Simulation summary

barium silver fluoride (BaAg6F12) [No. 166] was studied in derived from HSE06, and from the study of doping limits (r2SCAN, against HSE06's band edges), where its width of the Fermi-level window between the doping limits equals 0.90 eV.